Computed values

Ba8Sc3HfTa4O24 (Pm-3m) was studied in DFT-r2SCAN, where its V/N equals 14 Å^3/atom.
Within DFT-r2SCAN, ScHf2GeSi2 (Cmcm) is found to have a V/N of 18 Å^3/atom.
Within DFT-r2SCAN, tricopper germanide (Cu3Ge) (Pm-3m) is found to have a V/N of 12 Å^3/atom.
Within r²SCAN+rVV10, InSb2Se3S3 (P-31m) is found to have a V/N of 25 Å^3/atom.
Within r²SCAN+rVV10, Bi3SbS6 (P2_1/m) is found to have a V/N of 25 Å^3/atom.
Within DFT-r2SCAN, Ba9BiV5O24 (Cm) is found to have a V/N of 16 Å^3/atom.
Within DFT-r2SCAN, Ni6SnSb (Pmm2) is found to have a V/N of 13 Å^3/atom.
ordered CsMo3Se1.5S1.5 (P-6) was studied in r²SCAN+rVV10, where its V/N equals 24 Å^3/atom.
Al2CS (Pmc2_1) was studied in DFT-r2SCAN, where its V/N equals 15 Å^3/atom.
Within DFT-HSE06, CdZn2S3 (Cmc2_1) is found to have a V/N of 22 Å^3/atom.
Within DFT-r2SCAN, MoAlB4 (P6/mmm) is found to have a V/N of 9 Å^3/atom.
Within DFT-r2SCAN, Lu6PdCl10 (P-1) is found to have a V/N of 27 Å^3/atom.
Within DFT-r2SCAN, La8Pt8H (Cmm2) (spin polarisation off) is found to have a V/N of 24 Å^3/atom.
Within r²SCAN+rVV10, CsTaWN4 (R-3m) is found to have a V/N of 22 Å^3/atom.
Ba16Hf8S35 (P1) was studied in r²SCAN+rVV10, where its V/N equals 27 Å^3/atom.
Within DFT-PBEsol, Ba4CaGe2 (C2/c) is found to have a V/N of 38 Å^3/atom.
NaSr2(O2)3 (P4_2/mnm) was studied in DFT-r2SCAN, where its V/N equals 15 Å^3/atom.
CsGaC9Te2 (P2_1/c) was studied in r²SCAN+rVV10, where its V/N equals 20 Å^3/atom.
Ag24As7PS32 (Cm) was studied in r²SCANh, where its V/N equals 23 Å^3/atom.
Within DFT-r2SCAN, LuScMg4Rh4 (P4/mmm) is found to have a V/N of 17 Å^3/atom.
Within DFT-r2SCAN, DyTm3O6 (R3) is found to have a V/N of 14 Å^3/atom.
Within DFT-r2SCAN, ordered Sn0.5Si0.5S2 (I-4) is found to have a V/N of 26 Å^3/atom.
Sc2WB3 (Cmcm) was studied in DFT-r2SCAN, where its V/N equals 12 Å^3/atom.
Cu4WO5 (I4) was studied in DFT-r2SCAN, where its V/N equals 13 Å^3/atom.